Within TASK, an O vacancy with added NH near the interface of amorphous Al2O3 on amorphous InGaZnO4 (0.4 Å into the amorphous Al2O3 from interface 2) (remark: one site in one model; a metastable level in HSE06; the passivant doesn't stay bonded at the defect; the same calculation in HSE06 missed its lab check) is found to have an Et − Ev (+2/+1), a-InGaZnO4 of 0.20 eV and an Et − Ev (+1/0), a-InGaZnO4 of 0.42 eV.
Within HISS, an O vacancy with added F near the interface of amorphous SiO2 on amorphous InGaZnO4 (model 2) (0.4 Å into the amorphous SiO2 from interface 1) (remark: one site in one model; a metastable level in HSE06; the same calculation in HSE06 missed its lab check) is found to have an Et − Ev (0/-1), a-InGaZnO4 of 3.37 eV.
oxygen interstitial close to the amorphous HfO2/amorphous InGaZnO4 interface (layer: amorphous HfO2, distance from interface 1: 3.9 Å, bonded atoms: 3 Hf + 1 O (charge +2), 3 Hf (charge -2)) was studied in r²SCAN (remark: one site in one model; a metastable level in HSE06; the glass itself may hold the carrier; includes a wider rearrangement of the stack; the defect moves or rebonds away from this site; not converged with the cell's size; its depth differs with its charge; the same calculation in HSE06 missed its lab check), where its Et − Ev (0/-2), a-InGaZnO4 equals 1.11 eV and its Et − Ev (-1/-2), a-InGaZnO4 equals 0.48 eV.